O₆Si₂Ti (space group C2/c), native titanium interstitial (Tiᵢ) by r2SCAN with HSE06 band edges (remark: further charges may be stable) => PL band width W(300 K) for hole capture by the +2 state 0.58 eV
CdPr (space group Pm3̄m), (111) surface, top layer Cd, then Pr and, on the other side, top layer Pr, then Cd by r2SCAN => mean surface energy γ 0.99 J/m^2, mean tensile surface stress τ (in-plane average) 0.6 N/m